DFT results

Calculations on Zr₂NiAl₈ (space group P4/mmm) with MACE-MPA-0 (machine-learned potential) yield a C44 of 84.23 GPa, an isotropic Poisson ratio (VRH) of 0.233, a longitudinal acoustic velocity (polycrystalline average) of 7.161 km s⁻¹, a speed of sound (shear waves, polycrystal) of 4.227 km s⁻¹ and a Debye temperature from elastic constants of 549.0 K.
Calculations on Be₃Cd₂Zn₂S₇ (space group R3m) with PET-OMAD-S (machine-learned potential) yield a C44 of 25.93 GPa, an isotropic Poisson ratio (VRH) of 0.315, a longitudinal acoustic velocity (polycrystalline average) of 5.454 km s⁻¹, a speed of sound (shear waves, polycrystal) of 2.837 km s⁻¹ and a Debye temperature from elastic constants of 358.1 K.
Calculations on Ag₃SeF (space group R3) with SevenNet-0 (machine-learned potential) yield a C44 of 9.95 GPa, an isotropic Poisson ratio (VRH) of 0.401, a longitudinal acoustic velocity (polycrystalline average) of 2.652 km s⁻¹, a speed of sound (shear waves, polycrystal) of 1.078 km s⁻¹ and a Debye temperature from elastic constants of 130.9 K.
With PET-OMAD-S+D3(BJ) (machine-learned potential), we obtain for CsRb₂Au₃Sb₂ (space group R3̄m) a C44 of 11.28 GPa, an isotropic Poisson ratio (VRH) of 0.320, a longitudinal acoustic velocity (polycrystalline average) of 2.292 km s⁻¹, a speed of sound (shear waves, polycrystal) of 1.179 km s⁻¹ and a Debye temperature from elastic constants of 126.8 K.
Calculations on LaMo₂Si₂C (space group P4/mmm) with PET-OMAD-S (machine-learned potential) yield a C44 of 80.08 GPa, an isotropic Poisson ratio (VRH) of 0.262, a longitudinal acoustic velocity (polycrystalline average) of 6.364 km s⁻¹, a speed of sound (shear waves, polycrystal) of 3.614 km s⁻¹ and a Debye temperature from elastic constants of 474.7 K.
Calculations on SrPt₃In₂ (space group P6/mmm) with PET-MAD-S 1.6 (machine-learned potential) yield a C44 of 52.05 GPa, an isotropic Poisson ratio (VRH) of 0.297, a longitudinal acoustic velocity (polycrystalline average) of 3.902 km s⁻¹, a speed of sound (shear waves, polycrystal) of 2.098 km s⁻¹ and a Debye temperature from elastic constants of 252.7 K.
Calculations on MoPt₂Al (space group P4/mmm) with EAM (force field) yield a C44 of 65.75 GPa, an isotropic Poisson ratio (VRH) of 0.385, a longitudinal acoustic velocity (polycrystalline average) of 4.217 km s⁻¹, a speed of sound (shear waves, polycrystal) of 1.822 km s⁻¹ and a Debye temperature from elastic constants of 246.6 K.
With PET-MAD-S 1.6 (machine-learned potential), we obtain for B₄AlPSb₄ (space group R3m) a C44 of 46.74 GPa, an isotropic Poisson ratio (VRH) of 0.251, an empirical Vickers hardness estimate of 8.230 GPa, a longitudinal acoustic velocity (polycrystalline average) of 5.572 km s⁻¹, a speed of sound (shear waves, polycrystal) of 3.214 km s⁻¹ and a Debye temperature from elastic constants of 401.6 K.
With PET-OMat-S (machine-learned potential), we obtain for MgSc₃Co₂ (space group P4/mmm) a C44 of 45.46 GPa, an isotropic Poisson ratio (VRH) of 0.277, a longitudinal acoustic velocity (polycrystalline average) of 5.337 km s⁻¹, a speed of sound (shear waves, polycrystal) of 2.963 km s⁻¹ and a Debye temperature from elastic constants of 373.9 K.
With PET-MAD-S 1.6 (machine-learned potential), we obtain for W₄MoAl (space group P4/mmm) a C44 of 88.05 GPa, an isotropic Poisson ratio (VRH) of 0.316, a longitudinal acoustic velocity (polycrystalline average) of 4.748 km s⁻¹, a speed of sound (shear waves, polycrystal) of 2.463 km s⁻¹ and a Debye temperature from elastic constants of 328.3 K.
With PET-OMAD-S (machine-learned potential), we obtain for SnGeSi₄ (space group I4̄m2) a C44 of 45.76 GPa, an isotropic Poisson ratio (VRH) of 0.283, an empirical Vickers hardness estimate of 5.646 GPa, a longitudinal acoustic velocity (polycrystalline average) of 5.757 km s⁻¹, a speed of sound (shear waves, polycrystal) of 3.166 km s⁻¹ and a Debye temperature from elastic constants of 372.0 K.
Calculations on Zr₂TiCu (space group P4/mmm) with SevenNet-0 (machine-learned potential) (remark: doubtful: it relaxed to a cell whose proportions differ from the given one's by over 8%) yield a C44 of 27.76 GPa, an isotropic Poisson ratio (VRH) of 0.417, a longitudinal acoustic velocity (polycrystalline average) of 4.702 km s⁻¹, a speed of sound (shear waves, polycrystal) of 1.773 km s⁻¹ and a Debye temperature from elastic constants of 223.8 K.
Calculations on ordered Ba₀.₅Sr₀.₅Zn₂ (space group P6/mmm) with PET-OMat-S (machine-learned potential) yield a C44 of 11.26 GPa, an isotropic Poisson ratio (VRH) of 0.334, a longitudinal acoustic velocity (polycrystalline average) of 3.035 km s⁻¹, a speed of sound (shear waves, polycrystal) of 1.515 km s⁻¹ and a Debye temperature from elastic constants of 167.5 K.
Calculations on TiAgZnAl (space group F4̄3m) with HSE yield a C44 of 54.33 GPa and an isotropic Poisson ratio (VRH) of 0.386.
Calculations on HfAg (space group P4/nmm) with PET-OMAD-S (machine-learned potential) yield a C44 of 83.52 GPa, an isotropic Poisson ratio (VRH) of 0.306, a longitudinal acoustic velocity (polycrystalline average) of 3.926 km s⁻¹, a speed of sound (shear waves, polycrystal) of 2.077 km s⁻¹ and a Debye temperature from elastic constants of 259.8 K.
Calculations on Hf₂Ti₃Mn (space group R3̄m) with MACE-MPA-0 (machine-learned potential) yield a C44 of 43.02 GPa, an isotropic Poisson ratio (VRH) of 0.345, a longitudinal acoustic velocity (polycrystalline average) of 4.845 km s⁻¹, a speed of sound (shear waves, polycrystal) of 2.355 km s⁻¹ and a Debye temperature from elastic constants of 304.5 K.
With PET-MAD-S 1.6 (machine-learned potential), we obtain for AgNaSn₂Cl₆ (space group R3) a C44 of 2.90 GPa, an isotropic Poisson ratio (VRH) of 0.367, a longitudinal acoustic velocity (polycrystalline average) of 2.026 km s⁻¹, a speed of sound (shear waves, polycrystal) of 0.929 km s⁻¹ and a Debye temperature from elastic constants of 101.0 K.
Calculations on TiHf₂Ga (space group P4/mmm) with PET-OMat-S (machine-learned potential) yield a C44 of 67.55 GPa, an isotropic Poisson ratio (VRH) of 0.289, a longitudinal acoustic velocity (polycrystalline average) of 4.087 km s⁻¹, a speed of sound (shear waves, polycrystal) of 2.226 km s⁻¹ and a Debye temperature from elastic constants of 278.0 K.
Calculations on AgHfPd (space group P4/nmm) with SevenNet-l3i5 (machine-learned potential) yield a C44 of 48.64 GPa and an isotropic Poisson ratio (VRH) of 0.375.
Calculations on YScSe₂ (space group P4/mmm) with PET-OMat-S (machine-learned potential) yield a C44 of 6.24 GPa, an isotropic Poisson ratio (VRH) of 0.362, a longitudinal acoustic velocity (polycrystalline average) of 4.403 km s⁻¹, a speed of sound (shear waves, polycrystal) of 2.047 km s⁻¹ and a Debye temperature from elastic constants of 243.1 K.
Calculations on Cu₃Ir₄Ge₂ (space group P3̄m1) with MACE-MPA-0 (machine-learned potential) yield a C44 of 56.82 GPa, an isotropic Poisson ratio (VRH) of 0.388, a longitudinal acoustic velocity (polycrystalline average) of 4.587 km s⁻¹, a speed of sound (shear waves, polycrystal) of 1.962 km s⁻¹ and a Debye temperature from elastic constants of 277.0 K.
Calculations on Nb₄AuGaC₂ (space group P6̄m2) with PET-MAD-S 1.6 (machine-learned potential) yield a C44 of 84.90 GPa, an isotropic Poisson ratio (VRH) of 0.314, a longitudinal acoustic velocity (polycrystalline average) of 5.473 km s⁻¹, a speed of sound (shear waves, polycrystal) of 2.853 km s⁻¹ and a Debye temperature from elastic constants of 388.3 K.
Calculations on CoCr2SnO6 (space group R3) with MACE-MPA-0 (machine-learned potential) yield a C44 of 79.42 GPa, an isotropic Poisson ratio (VRH) of 0.316, a longitudinal acoustic velocity (polycrystalline average) of 6.935 km s⁻¹, a speed of sound (shear waves, polycrystal) of 3.594 km s⁻¹ and a Debye temperature from elastic constants of 538.2 K.
Calculations on ZrTa₂Mo₆ (space group P3̄1m) with PET-OMat-S (machine-learned potential) yield a C44 of 86.07 GPa, an isotropic Poisson ratio (VRH) of 0.339, a longitudinal acoustic velocity (polycrystalline average) of 5.237 km s⁻¹, a speed of sound (shear waves, polycrystal) of 2.583 km s⁻¹ and a Debye temperature from elastic constants of 336.9 K.